Computed values

At the DD-PBE0 on HSE06 geometries level, a vanadium atom occupying an In lattice site in cubic In2O3 (charge 0, spin 1, on the In site with 6 O at a mean 2.19 Å, about C2 symmetry, nucleus: In with 6 O at 2.13 to 2.24 Å, 3.82 Å from the atom with the most spin, mean of 2 alike) shows a ¹¹⁵In nuclear quadrupole coupling constant of 140 MHz and a spin-up minus spin-down electron count in the atom's Voronoi cell of 0.001 electrons.